Calculated properties

revPBE run on ScGaO3 (R32), on the lattice of InGaO3 (remark: doubtful) finished: hole conductivity effective mass (directional harmonic mean) = 1.192 m_e
SevenNet-0 (machine-learned potential) run on Cd7SSe2Te4 (Cm) finished: formation energy from the elements = -0.5 eV/atom
PBEsol run on NiCo3Fe4 (Cmmm), (001) biaxial strain, ε∥ = -1.5%, ε⊥ = 0 finished: calculated energy gap = 0.0 eV
PBEsol run on Zn2Hg2S3Se (P3m1) (remark: doubtful) finished: polycrystalline shear modulus in the Voigt-Reuss-Hill approximation = 18.79 GPa, Young's modulus (Voigt–Reuss–Hill average) = 51.27 GPa, elastic constant C11 = 83.09 GPa, elastic constant C12 = 50.07 GPa, elastic constant C13 = 46.75 GPa, elastic constant C33 = 120.4 GPa
LDA run on ZnCd5O6 (P-3m1), under 5 GPa pressure finished: V/N = 12 Å³/atom
r2SCANh run on ScInN2 (P4/mmm) finished: calculated lowest direct bandgap = 1.955 eV
PBE+D3(BJ) run on Zr2WMoS8 (Pm) finished: unit cell dimension a = 5.859 angstrom, cell length b = 3.305 angstrom, lattice constant c = 11.93 angstrom, ρ = 5.247 g/cm3, avg. NN distance rNN = 2.444 angstrom, conventional unit cell angle β = 100.0 °
LDA run on HgZnSeTe (R3m) finished: formation energy from the elements = -0.3 eV/atom
r²SCAN run on SnHfCa2O6 (C2/m), using the Sr2HfSnO6 cell parameters finished: avg. NN distance rNN = 2.160 angstrom, average distance from the Ca site to its 5 nearest neighbors = 2.475 angstrom
r²SCAN run on Ti3Mo3Co7 (R3m), -0.75% biaxial strain in the (11-20) plane finished: density of electronic states g(E) within roughly 0.4 eV on either side of the Fermi level = 1.263 states/eV per atom, E_strain = 1.966 meV/atom, average in-plane stress (tensile positive) = -3.463 GPa
PET-MAD-S 1.6 (machine-learned potential) run on NbWMoSi6 (Fmm2), +2.4% biaxial strain in the (001) plane finished: V/N = 14 Å³/atom
r²SCAN run on cubic BaCl2 (Fm-3m), +1.5% uniaxial strain along [001] finished: electron band mass = 0.41 m_e
PBEsol run on CdHgZnTe3 (P3m1) finished: polycrystalline shear modulus in the Voigt-Reuss-Hill approximation = 15.98 GPa, Young's modulus (Voigt–Reuss–Hill average) = 42.71 GPa, elastic constant C11 = 67.65 GPa, elastic constant C12 = 32.57 GPa, elastic constant C13 = 29.11 GPa, elastic constant C33 = 75.56 GPa
PBE+U run on RbCoSnF7 (Cmcm) finished: maximum atom-resolved spin moment = 2.790 Bohr magnetons
PBE run on SnCuAg (I4mm), under 16 GPa pressure finished: calculated energy gap = 0.0 eV
CHGNet 0.3.0 (machine-learned potential) run on L12 Pt3Pb (Pm-3m) finished: polycrystalline shear modulus in the Voigt-Reuss-Hill approximation = 21.08 GPa, Young's modulus (Voigt–Reuss–Hill average) = 60.87 GPa, elastic constant C11 = 199.9 GPa, elastic constant C12 = 171.6 GPa, elastic constant C44 = 27.57 GPa, Poisson's ratio (Hill) = 0.444